First-principles data

formula; space group; case; theory; remark; result
Rh(Me-amd)(CO)2 adsorbed on Rh(111) precovered with 7.6 CO per nm²; -; 1.57 nm² cell, Me-amd: N,N'-dimethylacetamidinate; rev-vdW-DF2; -; "Rh–N bond length in the adsorbate 2.03 Å; Rh–O bond length in the adsorbate 2.10 Å; longest intra-adsorbate C-O bond length 1.24 Å"
B on Si's site with added H near the interface of SiO2 on Si0.75Ge0.25(001) strained to Si; -; 3.5 Å into the Si0.75Ge0.25 from interface 1; DFT-HSE06; "one site in one model; one charge is only metastable; its depth differs with its charge; this method missed its lab check"; defect transition level (-1/-2) above E_V of Si0.75Ge0.25 1.21 eV
Si2Cl6 adsorbate on the (110) face of chlorinated rutile TiO2, 2.6 terminal Cl/nm² and 2.6 bridging Cl/nm²; -; molecular adsorbate, areal density 0.87 nm⁻²; r²SCAN+rVV10; -; "substrate deformation energy E_def,sub 0.01 eV; adsorbate contribution to the deformation energy 0.02 eV; interaction energy of the strained adsorbate and surface in the distortion/interaction analysis -0.69 eV; nonlocal dispersion component of E_ads -0.50 eV"
TiSi2; Cmcm; Br trapped at a vacancy of Ti, Br next to 8 Si; RPBE on rescaled r²SCAN geometries; "not checked against measurements; the lowest interstitial has a host atom off its site, which may take a high barrier to reach"; "vacancy trapping energy of interstitial bromine neglecting zero-point energy (positive when trapping is favorable) 3.01 eV; trapping energy of interstitial bromine at the vacancy (positive if trapping is favourable, including r2SCAN zero-point energy) 3.00 eV"
gas-phase dissociative ionization e⁻ + MnCp(CO)(NCMe) → MnCp(NCMe) + CO⁺ + 2 e⁻; -; NCMe: acetonitrile; B2GP-PLYP-D3(BJ)//ωB97X-D3(BJ); "not checked against measurements; a ground state's spin is unsure; spin-contaminated"; thermodynamic energy threshold E_thr at 0 K 14.25 eV
N-on-O substitutional defect near the amorphous Al2O3/amorphous InGaZn4O7 heterointerface; -; within a-Al2O3, 2.3 Å beyond interface 1, first shell of 4 Al; DFT-HSE06; one site in one model; "net spin moment of the cell at charge -1 0.00 μ_B; closest-neighbor bond length of the N atom, to Al, charge state -1 1.807 Å; IAO charge of the N atom, charge state -1 -1.16 e"
tetragonal rutile SnO2; -; Pd incorporated on the Sn sublattice, lowest formation energy configuration for each q; HSEsol; not checked against measurements; "relaxation volume at charge +1, Fermi level at the top of the valence band -5.2 Å³; trace of the relaxation volume tensor for q = +1, E_F at the CBM 3.4 Å³"
aqueous cleavage of the Si-O bond of Si(OH)3-OAl(OH)3⁻ (a cluster model of a silicate of Al) by F⁻; -; extra explicit waters: 3, etchant: 1 M, mechanism: associative; PBE0-D3(BJ)/SMD//B3LYP-D4; "this method missed its lab check; the change with temperature is unreliable; continuum solvation is poor at so high a charge; the metal has fewer neighbors than in many solids, so may react far more easily than its film; the metal may hold too few waters; forms with a further bridge, which can be much lower, were left out"; log10 of the pseudo-first-order Eyring rate constant per bond in s⁻¹ at 80 °C and 1 mol/L etchant -3.7
HF-induced Sc–O bond scission in Sc(OH)2(H2O)-OSi(OH)3 (a cluster representing scandium silicate) in water; -; 3 added explicit waters, c(etchant) = 1 mol/L, via initial addition of the new group to the metal; ωB97M-V/C-PCM//B3LYP-D4; "this method missed its lab check; the metal has fewer neighbors than in many solids, so may react far more easily than its film; the metal may hold too few waters; ωB97M-V's barriers on metals are below measured ones; forms with a further bridge, which can be much lower, were left out"; "Gibbs energy of activation at 25 °C taken as the largest increase from the reactants or any preceding minimum 55.0 kJ mol⁻¹; log10 of the pseudo-first-order Eyring rate constant per bond in s⁻¹ at 25 °C and 1 mol/L etchant 3.2"
m-HfO2; -; Ba–W complex (Ba_Hf–W_Hf), charge -2, spin 1, about C1 symmetry, nucleus: Hf with 7 O at 2.05 to 2.25 Å, 3.46 Å from the atom with the most spin; r²SCAN on HSE06 geometries; -; Voronoi spin population of the atom 0.005 electrons
cyclo[CCHCHCHCH]* → cyclo[CCCHCHCH]* + H* on the Al-terminated D0_23-ZrAl3(110) surface; -; -; rev-vdW-DF2; not checked against measurements; ΔE_rxn (species adsorbed separately) -0.02 eV
interstitial Si near the interface of SiO2 on Si(001) (model 3); -; d = 1.0 Å from interface 1 into a-SiO2, bonding: 3 O (q = +2), 1 H + 3 Si (q = 0); TASK; "one site in one model; shallow levels aren't counted; includes a wider rearrangement of the stack; the defect moves or rebonds away from this site"; defect charge stable across the Si bandgap 0.00 e